Calculated properties

C23H12F3NO6Se4 (P-1), at the lattice parameters of C23H12F3NO6S4 | MS-B86bl | hole effective mass m_h* harmonically averaged over directions: 3.103 m_e
Ta2MnPd9 (P4/mmm) | HSE | volume per atom: 15.2 Å3/atom
CsDyS2 (R-3m) | GGA-PBEsol | volume per atom: 27.9 Å3/atom
LaTaN2O (Fmmm) | r²SCAN | electron band mass: 0.38 m_e
C6H9N3S2 (P21), biaxially strained by +3% in the (001) plane | HSE06+D3(BJ) | calculated minimum vertical band gap: 2.938 eV | strain energy: 0.890 meV per atom | ⟨σ_∥⟩ (tension positive): 0.320 GPa
NbNi2Si (Fm-3m) | r²SCAN | volume per atom: 12.6 Å3/atom
SrAg2GeS2Se2 (P21212) | PET-OMAD-S (machine-learned potential) | formation energy: -0.71 eV per atom
PtP2O2 (R-3m) | vdW-DF3-opt2 | volume per atom: 15.5 Å3/atom